Calculated properties

AlBi2O6Sc [R-3]; GGA-PBE; calculated width of the largest electronic gap close to E_F: 2.653 eV; calculated energy of the lowest unoccupied state relative to the highest occupied state: 2.653 eV